* MgO (space group P4_2/mnm): r2SCAN + spin-orbit coupling valence-band spin splitting 0.00 meV, α (VB spin splitting) 0.00 eV Å, conduction band spin-splitting energy 0.00 meV, spin-splitting parameter α of the conduction band 0.00 eV Å
* C4H6F4Li2N2O11S4 (space group P-1): r2SCAN + spin-orbit coupling valence-band spin splitting 0.00 meV, α (VB spin splitting) 0.00 eV Å, conduction band spin-splitting energy 0.00 meV, spin-splitting parameter α of the conduction band 0.00 eV Å
* Na9LuSi4S12 (space group C2): r2SCAN + spin-orbit coupling valence-band spin splitting 0.00 meV, conduction band spin-splitting energy 54 meV
* Mg2SiO4 (space group Fddd): r2SCAN + spin-orbit coupling valence-band spin splitting 0.00 meV, α (VB spin splitting) 0.00 eV Å, conduction band spin-splitting energy 0.00 meV, spin-splitting parameter α of the conduction band 0.00 eV Å
* Na4Sn2Si3O12 (space group R-3c): r2SCAN + spin-orbit coupling valence-band spin splitting 0.00 meV, α (VB spin splitting) 0.00 eV Å, conduction band spin-splitting energy 0.00 meV, spin-splitting parameter α of the conduction band 0.00 eV Å
* ZrH2S (space group R3m): r2SCAN + spin-orbit coupling valence-band spin splitting 0.00 meV, α (VB spin splitting) 0.18 eV Å, conduction band spin-splitting energy 29 meV
* GeTeBr (space group C2/m): r2SCAN + spin-orbit coupling valence-band spin splitting 0.00 meV, α (VB spin splitting) 0.00 eV Å, conduction band spin-splitting energy 0.00 meV, spin-splitting parameter α of the conduction band 0.00 eV Å
* CaPdO3 (space group P2_1/m): r2SCAN + spin-orbit coupling valence-band spin splitting 0.00 meV, α (VB spin splitting) 0.00 eV Å, conduction band spin-splitting energy 0.00 meV, spin-splitting parameter α of the conduction band 0.00 eV Å
* La2TaON3 (space group Immm): r2SCAN + spin-orbit coupling valence-band spin splitting 0.00 meV, α (VB spin splitting) 0.00 eV Å, conduction band spin-splitting energy 0.00 meV, spin-splitting parameter α of the conduction band 0.00 eV Å
* Li2SeO4·H2O (space group P21): r2SCAN + spin-orbit coupling valence-band spin splitting 1 meV, conduction band spin-splitting energy 0.00 meV
* C16H8F8I4S2 (space group P-1): r2SCAN + spin-orbit coupling valence-band spin splitting 0.00 meV, α (VB spin splitting) 0.00 eV Å, conduction band spin-splitting energy 0.00 meV, spin-splitting parameter α of the conduction band 0.00 eV Å
* K2Hg3Si2S8 (space group C2): r2SCAN + spin-orbit coupling valence-band spin splitting 9 meV, α (VB spin splitting) 0.15 eV Å, conduction band spin-splitting energy 0.00 meV, spin-splitting parameter α of the conduction band 0.07 eV Å
* NaAlOS (space group Pmc2_1): r2SCAN + spin-orbit coupling valence-band spin splitting 0.00 meV, conduction band spin-splitting energy 0.00 meV
* TlLaP2S6 (space group P21/c): r2SCAN + spin-orbit coupling valence-band spin splitting 0.00 meV, α (VB spin splitting) 0.00 eV Å, conduction band spin-splitting energy 0.00 meV, spin-splitting parameter α of the conduction band 0.00 eV Å
* Re2P5 (space group P-1): r2SCAN + spin-orbit coupling valence-band spin splitting 0.00 meV, α (VB spin splitting) 0.00 eV Å, conduction band spin-splitting energy 0.00 meV, spin-splitting parameter α of the conduction band 0.00 eV Å
* C18H14Cl2N2Zn (space group P-1): r2SCAN + spin-orbit coupling valence-band spin splitting 0.00 meV, α (VB spin splitting) 0.00 eV Å, conduction band spin-splitting energy 0.00 meV, spin-splitting parameter α of the conduction band 0.00 eV Å
* Ca3In2Si3O12 (space group Ia-3d): r2SCAN + spin-orbit coupling valence-band spin splitting 0.00 meV, α (VB spin splitting) 0.00 eV Å, conduction band spin-splitting energy 0.00 meV, spin-splitting parameter α of the conduction band 0.00 eV Å
* Sr2ScGaO5 (space group Ima2): r2SCAN + spin-orbit coupling valence-band spin splitting 0.00 meV, conduction band spin-splitting energy 0.00 meV
* C12H24Br2CaN6O7 (space group C2): r2SCAN + spin-orbit coupling valence-band spin splitting 0.00 meV, conduction band spin-splitting energy 1 meV
* NaGa(CO3)2 (space group R-3): r2SCAN + spin-orbit coupling valence-band spin splitting 0.00 meV, α (VB spin splitting) 0.00 eV Å, conduction band spin-splitting energy 0.00 meV, spin-splitting parameter α of the conduction band 0.00 eV Å
* Na2HfSi4O11 (space group C2/c): r2SCAN + spin-orbit coupling valence-band spin splitting 0.00 meV, α (VB spin splitting) 0.00 eV Å, conduction band spin-splitting energy 0.00 meV, spin-splitting parameter α of the conduction band 0.00 eV Å
* Bi2SF4 (space group P4_2/mnm): r2SCAN + spin-orbit coupling valence-band spin splitting 0.00 meV, α (VB spin splitting) 0.00 eV Å, conduction band spin-splitting energy 0.00 meV, spin-splitting parameter α of the conduction band 0.00 eV Å
* Tl2TiBr2Cl4 (space group C2/m): r2SCAN + spin-orbit coupling valence-band spin splitting 0.00 meV, α (VB spin splitting) 0.00 eV Å, conduction band spin-splitting energy 0.00 meV, spin-splitting parameter α of the conduction band 0.00 eV Å
* CaLa2O4 (space group Pnma): r2SCAN + spin-orbit coupling valence-band spin splitting 0.00 meV, α (VB spin splitting) 0.00 eV Å, conduction band spin-splitting energy 0.00 meV, spin-splitting parameter α of the conduction band 0.00 eV Å
* Sr5NbN5 (space group Pbcm): r2SCAN + spin-orbit coupling valence-band spin splitting 0.00 meV, α (VB spin splitting) 0.00 eV Å, conduction band spin-splitting energy 0.00 meV, spin-splitting parameter α of the conduction band 0.00 eV Å
* Na2PbGeBr6 (space group R3): r2SCAN + spin-orbit coupling valence-band spin splitting 8 meV, α (VB spin splitting) 0.31 eV Å, conduction band spin-splitting energy 110 meV, spin-splitting parameter α of the conduction band 0.95 eV Å
* InGaSe3 (space group P6_1): r2SCAN + spin-orbit coupling valence-band spin splitting 0.00 meV, α (VB spin splitting) 0.07 eV Å, conduction band spin-splitting energy 0.00 meV, spin-splitting parameter α of the conduction band 0.05 eV Å
* C16H10S2 (space group P-1): r2SCAN + spin-orbit coupling valence-band spin splitting 0.00 meV, α (VB spin splitting) 0.00 eV Å, conduction band spin-splitting energy 0.00 meV, spin-splitting parameter α of the conduction band 0.00 eV Å
* alpha-Zn2P2O7: r2SCAN + spin-orbit coupling valence-band spin splitting 0.00 meV, α (VB spin splitting) 0.00 eV Å, conduction band spin-splitting energy 0.00 meV, spin-splitting parameter α of the conduction band 0.00 eV Å
* SrZnHf2N4 (space group Cmcm): r2SCAN + spin-orbit coupling valence-band spin splitting 0.00 meV, α (VB spin splitting) 0.00 eV Å, conduction band spin-splitting energy 0.00 meV, spin-splitting parameter α of the conduction band 0.00 eV Å
* NaInSi2O6 (space group C2/c): r2SCAN + spin-orbit coupling valence-band spin splitting 0.00 meV, α (VB spin splitting) 0.00 eV Å, conduction band spin-splitting energy 0.00 meV, spin-splitting parameter α of the conduction band 0.00 eV Å
* CeNCl (space group P4/nmm): r2SCAN + spin-orbit coupling valence-band spin splitting 0.00 meV, α (VB spin splitting) 0.00 eV Å, conduction band spin-splitting energy 0.00 meV, spin-splitting parameter α of the conduction band 0.00 eV Å